First-principles data

1. the gas-phase dissociation BO → B + O: B2GP-PLYP-D3(BJ)//ωB97X-D3(BJ) (remark: not checked against measurements) energy required to break the bond at T = 0 K 8.31 eV
2. gas-phase dissociation Si(vinyl)F → Si(vinyl) + F: ωB97M-V//ωB97X-D3(BJ) (remark: not checked against measurements) energy required to break the bond at T = 0 K 6.34 eV
3. vapor-phase elimination of atomic O from ClNO2 to give ClNO: CCSD(T)//ωB97X-D3(BJ) (remark: not checked against measurements) energy required to break the bond at T = 0 K 2.89 eV
4. Al + NCO dissociation channel of the isolated Al(NCO) molecule: PBE0-D3(BJ)//ωB97X-D3(BJ) (remark: not checked against measurements) energy required to break the bond at T = 0 K 5.18 eV